Computed values

compound, system, functional, net spin on the atom (in its Voronoi cell) [electrons]
Si (silicon), "iron interstitial complexed with substitutional indium (Fe_i–In_Si), charge +1, spin 2, about Cs symmetry, nucleus: In with 4 Si at 2.50 to 2.65 Å and 1 Fe at 2.77 Å, part of the defect, 2.77 Å from the atom with the most spin", DD-PBE0 on HSE06 geometries, 0.090